Crystal, System, Theory, Remark, Thermochemical threshold energy at 0 K [eV]
dissociative electron capture by gaseous LaCl3(OH2) to form the LaCl3⁻ anion and neutral H2O, -, ωB97M-V//ωB97X-D3(BJ), not checked against measurements, -0.34
dissociative attachment process e + GeHI → I + GeH⁻ in the gas phase, -, CCSD(T)//ωB97X-D3(BJ), not checked against measurements, 1.57
electron-impact cracking of SF3Br gas to SF2Br⁺ + F + 2e⁻, -, PBE0-D3(BJ)//ωB97X-D3(BJ), not checked against measurements, 11.70
the gas-phase dissociative ionization e⁻ + ZnMe(iPr) → Zn(iPr) + CH3⁺ + 2 e⁻, -, B2GP-PLYP-D3(BJ)//ωB97X-D3(BJ), not checked against measurements, 12.69
gas-phase dissociative ionization e⁻ + cod → C8H11 (SMILES [CH]1/C=C\CC/C=C\C1) + H⁺ + 2 e⁻, "parent molecule: 1,5-cyclooctadiene", B2GP-PLYP-D3(BJ)//ωB97X-D3(BJ), this method's mean absolute error is over its lab check's limit, 17.15
electron-impact cracking of CoF2Cl gas to CoFCl⁺ + F + 2e⁻, -, B2GP-PLYP-D3(BJ)//ωB97X-D3(BJ), not checked against measurements, 13.64
gas-phase dissociative electron attachment e⁻ + SiMe(OEt)3 → Si(OEt)3 + CH3⁻, -, B2GP-PLYP-D3(BJ)//ωB97X-D3(BJ), not checked against measurements, 4.09
gas-phase dissociative electron attachment e⁻ + EtCHO → CH2CH2CHO + H⁻, parent molecule: propanal, B2GP-PLYP-D3(BJ)//ωB97X-D3(BJ), not checked against measurements, 3.71
reaction ZnCl2(OH2)(g) + e⁻ → ZnCl(OH2)⁺(g) + Cl⁻(g) + e⁻, -, ωB97M-V//ωB97X-D3(BJ), not checked against measurements, 7.71
the gas-phase dissociative ionization e⁻ + SnCl3(OCH2CF3) → SnCl2(OCH2CF3)⁺ (rearranged) + Cl + 2 e⁻, -, PBE0-D3(BJ)//ωB97X-D3(BJ), not checked against measurements, 11.69
gas-phase dissociative ionization e⁻ + MoCp2(NH2) → MoCp2⁺ + NH2 + 2 e⁻, -, r2SCAN-D4//ωB97X-D3(BJ), not checked against measurements, 8.14
gas-phase dissociative ionization e⁻ + tBuCOOH → (CH3)3CCO + OH⁺ + 2 e⁻, parent molecule: pivalic acid, ωB97M-V//ωB97X-D3(BJ), -, 17.60